Simulation summary

crystal & symmetry & functional & ρ [g/cm³] & D(E$_{F}$) [per eV per atom] \\
\hline
Lu$_{4}$S$_{5}$ & I4/m, no. 87 & PBEsol & 7.71 & 0.28 \\